{"formula": "wurtzite zinc(II) oxide", "sg": "P6₃mc", "case": "N(O)–Cu(Zn) center, charge +3, spin 1/2, about Cs symmetry, nucleus: Zn with 3 O at 1.91 Å, 3.16 Å from the atom with the most spin, mean of 2 alike", "xc": "DD-PBE0 on HSE06 geometries", "remark": "may be spin-contaminated", "quadrupole coupling constant of ⁶⁷Zn [MHz]": 53.3, "site spin magnetisation (Voronoi-cell integration) [electrons]": 0.012}